{"formula": "AgSc(SeO4)2", "sg": "C2/m, #12", "xc": "r²SCAN", "principal EFG component Vzz at the Se site [×10²¹ V/m²]": -5.83, "Se-site field-gradient asymmetry parameter": 0.30}
{"formula": "Ag7Ga intermetallic", "sg": "Fm-3m, #225", "xc": "r²SCAN", "absorption cross section per unit volume of a small sphere in water from 400 to 700 nm [μm²/μm³]": 24, "absorption cross section per unit volume of a small sphere in water from 700 to 1350 nm [μm²/μm³]": 1.6}